First-principles data

r²SCAN-D4//ωB97X-D3(BJ) predicts that Ru(dmbd)(CO)2(g) + NH3(g) → RuH(dmbd)(NH2)(CO)2(g) (oxidative addition) (dmbd: 2,3-dimethylbutadiene) (remark: the same calculation in ωB97M-V missed its lab check on activation energies) has an activation enthalpy at 298 K (from separated reactants, singlet path) of 60.5 kJ/mol.

r²SCAN+rVV10 predicts that the reaction Al-O + NH3 → Al-NH2 + H-O of one molecule with one Al-O bond in glassy Al2O3 (for one representative 1.77 Å Al–O bond, attacked Al coordinated by 4 O, leaving O by 3 Al, at 115° and 118° to the breaking bond) (remark: this method missed its lab check on reaction energies; a learned potential made the glass; other bonds change too; the search is unsure in glasses with a metal; the attacked bond doesn't fully break) has a reaction energy (from the free gas and the empty glass, negative if favourable) of 2.01 eV.

DFT (r2SCAN) gives Si3Ge (P-4m2 phase) in which phosphorus substitutes for 2.08% of the germanium (2.5×10²⁰ P atoms per cubic centimeter) (ordered alloy, periodically repeated neutral dopants, lattice constants fixed at the undoped r2SCAN values, no SOC) (remark: the same calculation in HSE06 missed its lab check) a calculated change in the band gap on doping (between the host-like band edges) of -0.021 eV.

HSE06//r²SCAN+rVV10 predicts that the reaction HF(g) → HF(surface, split or whole) on rearranged fluorinated m-ZrO2(-111) with surface F, after HF adsorption to a coverage of 1.5 nm⁻² (cell area 1.33 nm²) (remark: not checked against measurements) has a mean reaction energy (from zero up to this coverage) of -0.66 eV and a mean reaction energy (from 0.8 per nm² up to this coverage) of -0.56 eV.

ωB97X-D3(BJ) gives gaseous TiFCl3⁻ (doublet, anion of: trichlorofluorotitanium) a Hirshfeld charge on the Ti atom of 0.32 e, a Hirshfeld charge on the F atom of -0.30 e, a Hirshfeld charge on each Cl atom of -0.34 e, a Hirshfeld spin population on the Ti atom of 0.89, a Hirshfeld spin population on the F atom of 0.01 and a Hirshfeld spin population on each Cl atom of 0.03.

r²SCAN+rVV10 + spin-orbit coupling gives Co on Pd's site in free-standing monolayer PdSe2 (pentagonal) (remark: such values missed their lab check) a transition level above valence band (0/-1) of 1.89 eV, a transition level below conduction band (0/-1) of -0.29 eV and a transition level relative to the vacuum level (0/-1) of -3.72 eV.

LAK on r²SCAN geometries predicts that an O atom (bonded to 3 Ga; 3.48 Å from the defect) at an O vacancy holding two H (charge +2; as one H on metal and a hydroxyl; the missing O was bonded to 1 In and 2 Ga; nearest metals In at 2.0 Å, Ga at 2.2 Å, Ga at 2.2 Å, Ga at 3.2 Å and In at 3.3 Å) in amorphous In-Ga oxide (In:Ga = 1:1) (remark: such values missed their lab check; a learned potential made the glass; the structure isn't a minimum in HSE06) has a quadrupole coupling C_Q of ¹⁷O of 5.53 MHz.

hybrid DFT (HSE06) gives NbIr in Pmma (remark: not checked against measurements; the lattice has imaginary phonons at 295 K in one or more functionals) a Fermi surface area summed over both spins of 35.6 Å⁻², a mean Fermi velocity of 6.13 ×10⁵ m/s and a density of states at the Fermi level of 0.632 states/(eV atom).

PBEsol on rescaled r²SCAN geometries gives a free-standing 0.22 nm thick (100) film of CoSi in P213 (4 atomic layers, both faces Co/Si-terminated and cut 0.87 Å above the next Co/Si layer, 300 K, current along the less conductive in-plane <100> axis) (remark: not checked against measurements; the relaxation wasn't fully converged; functionals differ widely on its moments) a ballistic conductance per width (Fermi level shifted by -0.2 eV) of 2.48 G₀/nm, a ballistic conductance per width (Fermi level shifted by -0.1 eV) of 2.31 G₀/nm, a ballistic conductance per width (Fermi level shifted by +0.1 eV) of 3.15 G₀/nm and a ballistic conductance per width (Fermi level shifted by +0.2 eV) of 2.76 G₀/nm.

DLPNO-CCSD(T)/CBS//B3LYP-D4 plus ωB97M-V/SMD solvation with no outer waters and a literature proton hydration energy gives the aqueous equilibrium [Pb(NH3)(H2O)5]²⁺ ⇌ [Pb(NH3)(OH)(H2O)2]⁺ + 2 H2O + H⁺ (remark: the same calculation in ωB97M-V/SMD missed its lab check; the method's mean absolute error on like measurements is 4.4 log units) a pKa at 25 °C of 4.0.

r²SCAN ΔSCF on r²SCAN+rVV10 geometries predicts that a Si atom (bonded to H and 3 Cl, and to N of the surface) of intact adsorbed SiHCl3 on Si(100)-(2×1):H,NH2 with one of each on every dimer and all NH2 along the same edge of the row (adsorbed at an areal density of 0.85/nm²) (remark: not checked against measurements) has a core-level Si 2p3/2 binding-energy shift (relative to Si bonded to H and 3 Cl in gaseous SiHCl3) of -2.86 eV, an initial-state part of the Si 2p3/2 shift (relative to Si bonded to H and 3 Cl in gaseous SiHCl3) of -1.07 eV and a final-state (screening) part of the Si 2p3/2 shift (relative to Si bonded to H and 3 Cl in gaseous SiHCl3) of -1.79 eV.

transition-state theory on r²SCAN+rVV10 gives the reaction Mo(CO)5* + H2 → Mo(CO)4(H2)* + CO on amorphous Ta2O5 with 4.7 OH per nm², carrying the product of Mo(CO)6 → Mo(CO)5* + CO (1.27 nm² cell, gas at 10 Pa) (remark: not checked against measurements; one patch of a glass that a learned potential made; the adsorbed and transition states count from slightly different forms of the surface; the ligand could probably leave far faster unaided; the reference surface relaxed to a lower form; the saddle may be that of another motion; the slab has a lower form) a log10 of the prefactor of the reaction from the adsorbed state in s⁻¹ (250 °C) of 13.5 and a log10 of the rate constant of the reaction from the adsorbed state in s⁻¹ (250 °C) of 3.2.

ωB97M-V/C-PCM//B3LYP-D4 predicts that the oxidation of the Ge–H bond in Ge(OH)3-H by H2O2 in aqueous solution (3 more waters included explicitly, 1 mol dm⁻³ etchant, oxidation proceeds stepwise) (remark: this method missed its lab check) has a Gibbs energy of the reactant complex relative to the separated reactants (25 °C) of 18.4 kJ/mol, a Gibbs energy of the first transition state relative to the separated reactants (Ge-O forms and 2 H transfers, 25 °C) of 75.6 kJ/mol, a Gibbs energy of the intermediate relative to the separated reactants (adduct, 25 °C) of 72.6 kJ/mol and a Gibbs energy of the product complex relative to the separated reactants (25 °C) of -361.3 kJ/mol.

r²SCAN+rVV10 gives a free-standing slab model of the anatase (I41/amd) TiO2 (100) surface containing 8 cation layers (2×1 cell, with 4 × (O replaced by 2 F) on each face per 72 Å² cell) (remark: not checked against measurements) a mean bond length of F bound to 1 cation (at the surface) of 1.74 Å, a mean Bader charge of F bound to 1 cation (at the surface) of -0.56 e, a mean bond length of F bound to 2 cations (at the surface) of 1.98 Å, a mean Bader charge of F bound to 2 cations (at the surface) of -0.70 e, a mean bond length of O bound to 3 cations (at the surface) of 1.94 Å and a mean Bader charge of O bound to 3 cations (at the surface) of -1.16 e.

DFT (r2SCAN) gives C segregated at the Σ7 (21-30)[0001] symmetric tilt grain boundary in hcp Ru (solute coverage of one atom per 0.61 nm²) (remark: only its sign was checked against measurements; the host has moments that may be an artifact) a Rice-Wang change in the work of separation per solute atom (negative if embrittling) (solute at its most stable site on either fracture surface) of -0.34 eV and a change in the work of separation per area (solute at its most stable site on either fracture surface) of -0.09 J/m².

r²SCAN + Kubo-Greenwood on PBEsol geometries predicts that randomly located nitrogen interstitial defects (N_i) in rhodium aluminide in Pm-3m, No. 221 (concentration of 2.8 per 100 host sites, no thermal vibrations, isotropic average) (remark: not checked against measurements) has a residual resistivity of 83.6 μΩ cm and a residual resistivity per defect concentration of 30 μΩ cm per % of sites.